crystal	system	functional	remark	result
cleavage of the Si–Si bond in the Si cluster model SiH2(SiH3)-SiH3 by aqueous NH2O⁻	microsolvated by 3 extra waters, 1 mol/L etchant, associative route, not the most favorable path found	PBE0-D3(BJ)/SMD//B3LYP-D4	this method missed its lab check	ΔG‡ at 25 °C (maximum rise in G from the reactants or any prior minimum) 79.2 kJ mol⁻¹
gas-phase dissociative ionization e⁻ + Ru(CO)3(NCMe) → Ru(CO)2(NCMe) + CO⁺ + 2 e⁻	NCMe: acetonitrile	PBE0-D3(BJ)//ωB97X-D3(BJ)	not checked against measurements	thermodynamic threshold (T = 0 K) 15.77 eV
c-Ge (Fd-3m) at a substitutional N doping level of 6.8×10²⁰ cm⁻³ (atomic fraction 1.56%)	periodically repeated neutral dopants, lattice constants fixed at the undoped r2SCAN values, no SOC, L-point conduction band edge	DFT (r2SCAN)	not checked against measurements; the conduction band edge is ill-defined	doping-induced shift of the lowest level of the split conduction band edge -1.153 eV; Bloch spectral weight of the lowest-lying level of the split CB edge 8 %; energy of the second-lowest split conduction-band-edge level in the doped crystal relative to the undoped edge -0.052 eV; unfolding weight of the second CBM sublevel in order of increasing energy 69 %; dopant-induced energy shift of the third-lowest level arising from conduction-band-edge splitting 0.004 eV; spectral weight of the third-lowest level into which the conduction band edge splits 11 %
intermediate in the gas-phase formation of RhCl(CO)2 and SiH2ClCH2CHCH2 from Rh(CH2CHCH2)(CO)2 and SiH2Cl2 via ligand exchange	singlet, with only the breaking Rh–C and forming Rh–Cl bonds present among the reacting bonds	ωB97X-D3(BJ)	-	entropy with respect to the infinitely separated reactants (298 K, 1 bar) -174.1 J/(mol K); d(Rh–Si) of the additional bond between the reactants 2.33 Å; Rh-Si Mayer bond order (extra bond between the reactants) 0.80; Hirshfeld charge of the first reactant fragment 0.40 e
α-AlF3(01-12), 5c site	reaction Al(Me2amd)3* → Al vacancy + Al(Me2amd)3(g) (Me2amd = N,N'-dimethylacetamidinate) at a top Al atom (originally bonded to 5 F), 1.92 nm² supercell	r²SCAN+rVV10	not checked against measurements; a state may be metastable	ΔE_des of the etch product 4.76 eV
the reaction COH* → OH* + C* on Pt(111)	-	optB88-vdW//rev-vdW-DF2	not checked against measurements	reaction energy for separately adsorbed reactants and products 1.31 eV
N-for-O substitution in amorphous In-Ga oxide with 1 In to every 2 Ga	O site originally coordinated by three Ga atoms at 1.87, 1.88 and 2.04 Å	DD-PBE0	a learned potential made the glass; not checked against measurements, and a related check on crystals missed; one site in one model	O vacancy filling energy relative to ½N2 (q = 0 empty, q = -1 filled, EF at the CBM, negative if exothermic) -1.27 eV; O vacancy filling energy relative to ½N2 (q = +2 empty, q = -1 filled, EF at the CBM, negative if exothermic) -1.83 eV
NiAl(110) + 13.0 H/nm² (adsorbed on the bare surface)	removal of one surface atom as Ni(g), 0.92 nm² supercell	RPBE//r²SCAN+rVV10	not checked against measurements; an upper bound	removal energy at the easiest site found, with any ligands taken from the surface 4.76 eV